With DFT-HSE06, we obtain for InAl₃AsSb₃ (Cm) (pressurized to 3 GPa) a longest As bond length in the first coordination shell of 2.520 Å and a dilatation ΔV/V of -4.699 %.